| Formula | Space group | Case | Theory | Remark | Result |
|---|---|---|---|---|---|
| LaCuOS | P4/nmm | on the lattice of LaCuOSe | DFT (r2SCAN) | - | wavenumber of the lowest-lying optical phonon at the Brillouin zone centre (negative if imaginary) 41.14 cm⁻¹; average high-frequency dielectric constant 6.553; static refractive index n(0) averaged over directions 2.560 |
| Sr₁₀N₄SeS₃ | P1 | - | PET-OMAD-S (machine-learned potential) | - | wavenumber of the lowest-lying optical phonon at the Brillouin zone centre (negative if imaginary) 48.76 cm⁻¹ |
| Pt₆CoSi₇ | P4/mmm | - | DFT (r2SCAN) | - | wavenumber of the lowest-lying optical phonon at the Brillouin zone centre (negative if imaginary) -37.34 cm⁻¹ |
| CdHg₃Se₃Te | Amm2 | - | DFT (PBEsol) | - | wavenumber of the lowest-lying optical phonon at the Brillouin zone centre (negative if imaginary) 15.80 cm⁻¹ |
| Ru₂FeAl | Fm-3m | - | DFT (LDA) | not the ground state | wavenumber of the lowest-lying optical phonon at the Brillouin zone centre (negative if imaginary) 212.0 cm⁻¹ |
| AuSb₂ | Fm-3m | - | DFT (PBEsol) | - | wavenumber of the lowest-lying optical phonon at the Brillouin zone centre (negative if imaginary) 85.45 cm⁻¹ |
| Sn₇C₇Si₂ | P3m1 | - | SevenNet-l3i5 (machine-learned potential) | doubtful: it relaxed to a cell whose proportions differ from the given one's by over 8% | wavenumber of the lowest-lying optical phonon at the Brillouin zone centre (negative if imaginary) -572.3 cm⁻¹ |
| CSe₂ | P4₂/mnm | at 2 GPa | rVV10 | - | wavenumber of the lowest-lying optical phonon at the Brillouin zone centre (negative if imaginary) 47.15 cm⁻¹ |
| LaZrNi₂Ge₂ | P-3m1 | - | MACE-MPA-0 (machine-learned potential) | - | wavenumber of the lowest-lying optical phonon at the Brillouin zone centre (negative if imaginary) 79.36 cm⁻¹ |
| Pu₂O₂S | P-3m1 | +2.4% uniaxial strain along [0001] | DFT (PBEsol) | - | wavenumber of the lowest-lying optical phonon at the Brillouin zone centre (negative if imaginary) 78.13 cm⁻¹ |
| C₃H₆S | P2₁/c | at 3 GPa | rVV10 | - | wavenumber of the lowest-lying optical phonon at the Brillouin zone centre (negative if imaginary) 52.91 cm⁻¹ |
| V₃GaC | Pm-3m | - | PET-OMat-S (machine-learned potential) | - | wavenumber of the lowest-lying optical phonon at the Brillouin zone centre (negative if imaginary) 177.8 cm⁻¹ |
| BaCu₄Se₃ | Cmcm | - | SevenNet-0 (machine-learned potential) | - | wavenumber of the lowest-lying optical phonon at the Brillouin zone centre (negative if imaginary) 39.15 cm⁻¹ |
| GaAl2P3 | P3m1 | -0.8% uniaxial strain along [0001] | DFT (PBEsol) | - | wavenumber of the lowest-lying optical phonon at the Brillouin zone centre (negative if imaginary) 82.23 cm⁻¹ |
| Hf₄AuCu₂Ga | R-3m | - | hybrid DFT (HSE06) | - | wavenumber of the lowest-lying optical phonon at the Brillouin zone centre (negative if imaginary) 58.72 cm⁻¹ |
| Ca₆STeSe₄ | C2/m | - | PET-MAD-S 1.6 (machine-learned potential) | - | wavenumber of the lowest-lying optical phonon at the Brillouin zone centre (negative if imaginary) 91.94 cm⁻¹ |
| Li₂HgSiSe₄ | I-42m | - | MACE-MPA-0 (machine-learned potential) | - | wavenumber of the lowest-lying optical phonon at the Brillouin zone centre (negative if imaginary) 41.02 cm⁻¹ |
| C₁₀H₄Br₂N₄S₄ | P2₁/c | at 1 GPa | HSE06+D3(BJ) | - | wavenumber of the lowest-lying optical phonon at the Brillouin zone centre (negative if imaginary) 34.13 cm⁻¹ |
| MgCuGaTe3 | Cm | - | PET-OMat-S+D3(BJ) (machine-learned potential) | - | wavenumber of the lowest-lying optical phonon at the Brillouin zone centre (negative if imaginary) 39.48 cm⁻¹ |
| Zr₃Au₂In | P4/mmm | - | PET-MAD-S 1.6 (machine-learned potential) | - | wavenumber of the lowest-lying optical phonon at the Brillouin zone centre (negative if imaginary) 53.84 cm⁻¹ |
| C4H12Cl2CoN20 | P4nc | at 8 GPa | PET-OMat-S (machine-learned potential) | - | wavenumber of the lowest-lying optical phonon at the Brillouin zone centre (negative if imaginary) 88.56 cm⁻¹ |
| ZrW2C2 | Immm | - | DFT (PBEsol) | - | wavenumber of the lowest-lying optical phonon at the Brillouin zone centre (negative if imaginary) 141.6 cm⁻¹ |
| Sn₃Pb₃STe₅ | Cm | - | PET-OMAD-S (machine-learned potential) | - | wavenumber of the lowest-lying optical phonon at the Brillouin zone centre (negative if imaginary) 25.01 cm⁻¹ |
| Mo₂SSe₃ | P3m1 | +1.5% biaxial strain in the (0001) plane | GFN1-xTB (tight binding) | doubtful: it relaxed to a cell whose proportions differ from the given one's by over 8% | wavenumber of the lowest-lying optical phonon at the Brillouin zone centre (negative if imaginary) 14.92 cm⁻¹ |